Calculated properties

| Formula | Symmetry | System | Functional | Remark | Result |
|---|---|---|---|---|---|
| VPd14Ga | P4/mmm | Vac_Pd (q = 0) (site 1 of 5), 32-atom cell | PBEsol+DMFT | - | long-time d-shell moment in the paramagnet (maximum over sites) 0.851 μ_B; instantaneous d-shell moment (maximum over sites) 2.084 μ_B |
| Cs2SnBrI3 | Immm | V_I (q = 0) (2-fold site), 35-atom cell | TASK | doubtful: a label or description may not fit the structure that was computed | calculated largest E_g near the Fermi energy 1.724 eV; calculated energy gap between occupied and unoccupied states 0.000 eV |
| Co5Ag2Cu | P3m1 | - | LDA | - | DOS near E_F (about ±0.4 eV) 0.976 states/eV per atom; DOS spin polarization near E_F -53.22 %; maximum local spin moment 1.587 μ_B |
| InAl4N5 | I-4 | (100) surface, 14.2 Å film | r2SCAN | - | EA 4.75 eV |
| Sc8C3O | R-3m | - | optB86b-vdW | - | DOS near E_F (about ±0.4 eV) 0.709 states/eV per atom |
| HfSTe | P21/m | 2D form, 1 layer | r2SCAN+D3(BJ) | - | VBM depth below vacuum 5.06 eV |
| RbNaCdO2 | C2/c | (001) surface, 4.8 Å film | r2SCAN+D3(BJ)-ATM | - | EA 1.31 eV |
| Pt5PdCo4Ni2 | Imm2 | - | PET-OMat-S (machine-learned potential) | - | cell volume per atom 13.4 Å³/atom |